Computed values

With DFT-r2SCAN, we obtain for strontium metaniobate (C2/m) a root-mean-square displacement of strontium atoms along a at 298 K of 0.122 angstrom, a root-mean-square displacement of strontium atoms along b at 298 K of 0.080 angstrom, a r.m.s. amplitude of thermal vibration of Sr along the c-axis at T = 298 K of 0.086 angstrom, a root-mean-square displacement of niobium atoms along a at 298 K of 0.068 angstrom, a root-mean-square displacement of niobium atoms along b at 298 K of 0.061 angstrom and a r.m.s. amplitude of thermal vibration of Nb along the c-axis at T = 298 K of 0.072 angstrom. With DFT-r2SCAN, we obtain for Na3NpO4 (Fmmm) a root-mean-square displacement of sodium atoms along a at 298 K of 0.102 angstrom, a root-mean-square displacement of sodium atoms along b at 298 K of 0.190 angstrom, a r.m.s. amplitude of thermal vibration of Na along the c-axis at T = 298 K of 0.102 angstrom, a root-mean-square displacement of neptunium atoms along a at 298 K of 0.064 angstrom, a root-mean-square displacement of neptunium atoms along b at 298 K of 0.077 angstrom and a r.m.s. amplitude of thermal vibration of Np along the c-axis at T = 298 K of 0.059 angstrom. Calculations on BaBi2O4 (C2/m) with r2SCAN+rVV10 yield a root-mean-square displacement of barium atoms along a at 298 K of 0.118 angstrom, a root-mean-square displacement of barium atoms along b at 298 K of 0.090 angstrom, a r.m.s. amplitude of thermal vibration of Ba along the c-axis at T = 298 K of 0.115 angstrom, a root-mean-square displacement of bismuth atoms along a at 298 K of 0.101 angstrom, a root-mean-square displacement of bismuth atoms along b at 298 K of 0.096 angstrom and a r.m.s. amplitude of thermal vibration of Bi along the c-axis at T = 298 K of 0.104 angstrom. With DFT-r2SCAN, we obtain for MoFe2B4 (Immm) a root-mean-square displacement of molybdenum atoms along a at 298 K of 0.044 angstrom, a root-mean-square displacement of molybdenum atoms along b at 298 K of 0.048 angstrom, a r.m.s. amplitude of thermal vibration of Mo along the c-axis at T = 298 K of 0.048 angstrom, a root-mean-square displacement of iron atoms along a at 298 K of 0.063 angstrom, a root-mean-square displacement of iron atoms along b at 298 K of 0.057 angstrom and a r.m.s. amplitude of thermal vibration of Fe along the c-axis at T = 298 K of 0.051 angstrom. With r2SCAN+U, we obtain for MgFeCrO4 (P4_122) a r.m.s. amplitude of thermal vibration of O along the c-axis at T = 298 K of 0.068 angstrom and an O RMS displacement ⊥ c at 298 K of 0.067 angstrom. Calculations on LaYGa2O6 (Pmc2_1) with DFT-r2SCAN yield a root-mean-square displacement of lanthanum atoms along a at 298 K of 0.066 angstrom, a root-mean-square displacement of lanthanum atoms along b at 298 K of 0.067 angstrom, a r.m.s. amplitude of thermal vibration of La along the c-axis at T = 298 K of 0.069 angstrom, a root-mean-square displacement of yttrium atoms along a at 298 K of 0.069 angstrom, a root-mean-square displacement of yttrium atoms along b at 298 K of 0.070 angstrom and a r.m.s. amplitude of thermal vibration of Y along the c-axis at T = 298 K of 0.066 angstrom. With r2SCAN+rVV10, we obtain for K3Ca2UTe6 (C2/m) a root-mean-square displacement of uranium atoms along a at 298 K of 0.095 angstrom, a root-mean-square displacement of uranium atoms along b at 298 K of 0.093 angstrom, a r.m.s. amplitude of thermal vibration of U along the c-axis at T = 298 K of 0.103 angstrom, a root-mean-square displacement of tellurium atoms along a at 298 K of 0.116 angstrom, a root-mean-square displacement of tellurium atoms along b at 298 K of 0.115 angstrom and a r.m.s. amplitude of thermal vibration of Te along the c-axis at T = 298 K of 0.118 angstrom. Calculations on LaMnN2 (Pmmn) with DFT-r2SCAN yield a root-mean-square displacement of nitrogen atoms along a at 298 K of 0.084 angstrom, a root-mean-square displacement of nitrogen atoms along b at 298 K of 0.068 angstrom and a r.m.s. amplitude of thermal vibration of N along the c-axis at T = 298 K of 0.079 angstrom. With DFT-r2SCAN, we obtain for palladium selenate (C2/c) a root-mean-square displacement of palladium atoms along a at 298 K of 0.098 angstrom, a root-mean-square displacement of palladium atoms along b at 298 K of 0.125 angstrom, a r.m.s. amplitude of thermal vibration of Pd along the c-axis at T = 298 K of 0.097 angstrom, a root-mean-square displacement of selenium atoms along a at 298 K of 0.088 angstrom, a root-mean-square displacement of selenium atoms along b at 298 K of 0.126 angstrom and a r.m.s. amplitude of thermal vibration of Se along the c-axis at T = 298 K of 0.094 angstrom. Calculations on CaGeO3 (I41/a) with DFT-r2SCAN yield a r.m.s. amplitude of thermal vibration of Ca along the c-axis at T = 298 K of 0.077 angstrom, a Ca RMS displacement ⊥ c at 298 K of 0.078 angstrom, a r.m.s. amplitude of thermal vibration of Ge along the c-axis at T = 298 K of 0.061 angstrom, a Ge RMS displacement ⊥ c at 298 K of 0.061 angstrom, a r.m.s. amplitude of thermal vibration of O along the c-axis at T = 298 K of 0.078 angstrom and an O RMS displacement ⊥ c at 298 K of 0.078 angstrom. Calculations on fairfieldite (Ca2Mn(PO4)2·2H2O) with r2SCAN+U yield a root-mean-square displacement of oxygen atoms along a at 298 K of 0.093 angstrom, a root-mean-square displacement of oxygen atoms along b at 298 K of 0.096 angstrom and a r.m.s. amplitude of thermal vibration of O along the c-axis at T = 298 K of 0.093 angstrom. With DFT-r2SCAN, we obtain for SrGa2Si2O8 (P2_1/c) a root-mean-square displacement of silicon atoms along a at 298 K of 0.075 angstrom, a root-mean-square displacement of silicon atoms along b at 298 K of 0.073 angstrom, a r.m.s. amplitude of thermal vibration of Si along the c-axis at T = 298 K of 0.078 angstrom, a root-mean-square displacement of oxygen atoms along a at 298 K of 0.098 angstrom, a root-mean-square displacement of oxygen atoms along b at 298 K of 0.098 angstrom and a r.m.s. amplitude of thermal vibration of O along the c-axis at T = 298 K of 0.103 angstrom. Calculations on K2(HCO3)F·H2O (P21/m) with DFT-r2SCAN yield a root-mean-square displacement of carbon atoms along a at 298 K of 0.134 angstrom, a root-mean-square displacement of carbon atoms along b at 298 K of 0.162 angstrom, a r.m.s. amplitude of thermal vibration of C along the c-axis at T = 298 K of 0.138 angstrom, a root-mean-square displacement of oxygen atoms along a at 298 K of 0.145 angstrom, a root-mean-square displacement of oxygen atoms along b at 298 K of 0.222 angstrom and a r.m.s. amplitude of thermal vibration of O along the c-axis at T = 298 K of 0.150 angstrom. Calculations on calcium thioaluminate (Cccm) with DFT-r2SCAN yield a root-mean-square displacement of sulfur atoms along a at 298 K of 0.090 angstrom, a root-mean-square displacement of sulfur atoms along b at 298 K of 0.106 angstrom and a r.m.s. amplitude of thermal vibration of S along the c-axis at T = 298 K of 0.103 angstrom. Calculations on Sr2FeUO6 (P21/c) with r2SCAN+U yield a root-mean-square displacement of uranium atoms along a at 298 K of 0.063 angstrom, a root-mean-square displacement of uranium atoms along b at 298 K of 0.063 angstrom, a r.m.s. amplitude of thermal vibration of U along the c-axis at T = 298 K of 0.061 angstrom, a root-mean-square displacement of oxygen atoms along a at 298 K of 0.096 angstrom, a root-mean-square displacement of oxygen atoms along b at 298 K of 0.099 angstrom and a r.m.s. amplitude of thermal vibration of O along the c-axis at T = 298 K of 0.097 angstrom. With DFT-r2SCAN, we obtain for PbSbO2Cl (Cmcm) a root-mean-square displacement of oxygen atoms along a at 298 K of 0.095 angstrom, a root-mean-square displacement of oxygen atoms along b at 298 K of 0.119 angstrom, a r.m.s. amplitude of thermal vibration of O along the c-axis at T = 298 K of 0.096 angstrom, a root-mean-square displacement of chlorine atoms along a at 298 K of 0.135 angstrom, a root-mean-square displacement of chlorine atoms along b at 298 K of 0.154 angstrom and a r.m.s. amplitude of thermal vibration of Cl along the c-axis at T = 298 K of 0.119 angstrom. With DFT-r2SCAN, we obtain for MgCdS2 (R-3m) a r.m.s. amplitude of thermal vibration of Mg along the c-axis at T = 298 K of 0.101 angstrom, a Mg RMS displacement ⊥ c at 298 K of 0.101 angstrom, a r.m.s. amplitude of thermal vibration of Cd along the c-axis at T = 298 K of 0.098 angstrom, a Cd RMS displacement ⊥ c at 298 K of 0.099 angstrom, a r.m.s. amplitude of thermal vibration of S along the c-axis at T = 298 K of 0.091 angstrom and a S RMS displacement ⊥ c at 298 K of 0.091 angstrom. With DFT-r2SCAN, we obtain for stannite-type Cu2HgSnS4 a r.m.s. amplitude of thermal vibration of S along the c-axis at T = 298 K of 0.105 angstrom and a S RMS displacement ⊥ c at 298 K of 0.104 angstrom. Calculations on CdAlBiTe (R3m) with r2SCAN+rVV10 yield a r.m.s. amplitude of thermal vibration of Te along the c-axis at T = 298 K of 0.116 angstrom and a Te RMS displacement ⊥ c at 298 K of 0.134 angstrom. Calculations on NdZnPO (R-3m) with DFT-r2SCAN yield a r.m.s. amplitude of thermal vibration of O along the c-axis at T = 298 K of 0.077 angstrom and an O RMS displacement ⊥ c at 298 K of 0.080 angstrom. With DFT-r2SCAN, we obtain for Ag2PdRuF8 (P-1) a root-mean-square displacement of ruthenium atoms along a at 298 K of 0.119 angstrom, a root-mean-square displacement of ruthenium atoms along b at 298 K of 0.121 angstrom, a r.m.s. amplitude of thermal vibration of Ru along the c-axis at T = 298 K of 0.101 angstrom, a root-mean-square displacement of fluorine atoms along a at 298 K of 0.188 angstrom, a root-mean-square displacement of fluorine atoms along b at 298 K of 0.190 angstrom and a r.m.s. amplitude of thermal vibration of F along the c-axis at T = 298 K of 0.152 angstrom. With r2SCAN+U, we obtain for double perovskite La2CoPtO6 a root-mean-square displacement of lanthanum atoms along a at 298 K of 0.077 angstrom, a root-mean-square displacement of lanthanum atoms along b at 298 K of 0.077 angstrom, a r.m.s. amplitude of thermal vibration of La along the c-axis at T = 298 K of 0.074 angstrom, a root-mean-square displacement of cobalt atoms along a at 298 K of 0.071 angstrom, a root-mean-square displacement of cobalt atoms along b at 298 K of 0.072 angstrom and a r.m.s. amplitude of thermal vibration of Co along the c-axis at T = 298 K of 0.068 angstrom. With DFT-r2SCAN, we obtain for fergusonite lanthanum niobate (C2/c) a root-mean-square displacement of lanthanum atoms along a at 298 K of 0.077 angstrom, a root-mean-square displacement of lanthanum atoms along b at 298 K of 0.076 angstrom, a r.m.s. amplitude of thermal vibration of La along the c-axis at T = 298 K of 0.081 angstrom, a root-mean-square displacement of niobium atoms along a at 298 K of 0.078 angstrom, a root-mean-square displacement of niobium atoms along b at 298 K of 0.088 angstrom and a r.m.s. amplitude of thermal vibration of Nb along the c-axis at T = 298 K of 0.072 angstrom. With r2SCAN+rVV10, we obtain for rhombohedral arsenic a r.m.s. amplitude of thermal vibration of As along the c-axis at T = 298 K of 0.127 angstrom and an As RMS displacement ⊥ c at 298 K of 0.092 angstrom. With r2SCAN+U, we obtain for NiCrO(PO4) (C2/c) a root-mean-square displacement of nickel atoms along a at 298 K of 0.062 angstrom, a root-mean-square displacement of nickel atoms along b at 298 K of 0.062 angstrom, a r.m.s. amplitude of thermal vibration of Ni along the c-axis at T = 298 K of 0.069 angstrom, a root-mean-square displacement of chromium atoms along a at 298 K of 0.053 angstrom, a root-mean-square displacement of chromium atoms along b at 298 K of 0.054 angstrom and a r.m.s. amplitude of thermal vibration of Cr along the c-axis at T = 298 K of 0.057 angstrom. Calculations on Ba2CaB2S6 (C2/m) with DFT-r2SCAN yield a root-mean-square displacement of boron atoms along a at 298 K of 0.096 angstrom, a root-mean-square displacement of boron atoms along b at 298 K of 0.101 angstrom, a r.m.s. amplitude of thermal vibration of B along the c-axis at T = 298 K of 0.110 angstrom, a root-mean-square displacement of sulfur atoms along a at 298 K of 0.111 angstrom, a root-mean-square displacement of sulfur atoms along b at 298 K of 0.116 angstrom and a r.m.s. amplitude of thermal vibration of S along the c-axis at T = 298 K of 0.143 angstrom. With DFT-r2SCAN, we obtain for ThCN (C2/m) a root-mean-square displacement of thorium atoms along a at 298 K of 0.064 angstrom, a root-mean-square displacement of thorium atoms along b at 298 K of 0.065 angstrom, a r.m.s. amplitude of thermal vibration of Th along the c-axis at T = 298 K of 0.067 angstrom, a root-mean-square displacement of carbon atoms along a at 298 K of 0.109 angstrom, a root-mean-square displacement of carbon atoms along b at 298 K of 0.124 angstrom and a r.m.s. amplitude of thermal vibration of C along the c-axis at T = 298 K of 0.091 angstrom. Calculations on BaYMn2O5 (P4/nmm) with r2SCAN+U yield a r.m.s. amplitude of thermal vibration of Ba along the c-axis at T = 298 K of 0.099 angstrom, a Ba RMS displacement ⊥ c at 298 K of 0.081 angstrom, a r.m.s. amplitude of thermal vibration of Y along the c-axis at T = 298 K of 0.072 angstrom, an Y RMS displacement ⊥ c at 298 K of 0.067 angstrom, a r.m.s. amplitude of thermal vibration of Mn along the c-axis at T = 298 K of 0.071 angstrom and a Mn RMS displacement ⊥ c at 298 K of 0.059 angstrom. Calculations on CaMg2P2 (P-3m1) with DFT-r2SCAN yield a r.m.s. amplitude of thermal vibration of Ca along the c-axis at T = 298 K of 0.091 angstrom, a Ca RMS displacement ⊥ c at 298 K of 0.095 angstrom, a r.m.s. amplitude of thermal vibration of Mg along the c-axis at T = 298 K of 0.092 angstrom, a Mg RMS displacement ⊥ c at 298 K of 0.090 angstrom, a r.m.s. amplitude of thermal vibration of P along the c-axis at T = 298 K of 0.084 angstrom and a P RMS displacement ⊥ c at 298 K of 0.081 angstrom. Calculations on Fe3Al2Si3 (P-1) with DFT-r2SCAN yield a root-mean-square displacement of silicon atoms along a at 298 K of 0.062 angstrom, a root-mean-square displacement of silicon atoms along b at 298 K of 0.065 angstrom and a r.m.s. amplitude of thermal vibration of Si along the c-axis at T = 298 K of 0.063 angstrom. Calculations on MnHC2O3 (P2_1/c) with DFT-r2SCAN yield a root-mean-square displacement of carbon atoms along a at 298 K of 0.113 angstrom, a root-mean-square displacement of carbon atoms along b at 298 K of 0.091 angstrom, a r.m.s. amplitude of thermal vibration of C along the c-axis at T = 298 K of 0.102 angstrom, a root-mean-square displacement of oxygen atoms along a at 298 K of 0.135 angstrom, a root-mean-square displacement of oxygen atoms along b at 298 K of 0.108 angstrom and a r.m.s. amplitude of thermal vibration of O along the c-axis at T = 298 K of 0.119 angstrom. Calculations on Mg(VO)2(PO4)2 (P2_1/c) with r2SCAN+U yield a root-mean-square displacement of phosphorus atoms along a at 298 K of 0.057 angstrom, a root-mean-square displacement of phosphorus atoms along b at 298 K of 0.059 angstrom, a r.m.s. amplitude of thermal vibration of P along the c-axis at T = 298 K of 0.067 angstrom, a root-mean-square displacement of oxygen atoms along a at 298 K of 0.088 angstrom, a root-mean-square displacement of oxygen atoms along b at 298 K of 0.081 angstrom and a r.m.s. amplitude of thermal vibration of O along the c-axis at T = 298 K of 0.089 angstrom.